DFT results

Formula  Space group  System  Theory  Electron potential-energy step across the fault, towards the cation face [eV]
gallium(III) arsenide  F-43m  coherent (111) twin boundary, rotation twin, in-plane biaxial strain of −2%  LDA on r2SCAN geometries  -0.010